compound  case  functional  d_Si-Cl (new bond, product) [Å]  d_Si-H (new bond, product) [Å]
(2×1) Si(100) with Cl on every dimer atom, one each  etch step (*Si)2(*SiCl)SiCl + HCl(g) → (*Si)2SiCl2 + *SiHCl (HCl breaking the Si-Si dimer bond), 1.18 nm² slab cell  r2SCAN+rVV10  2.07  1.50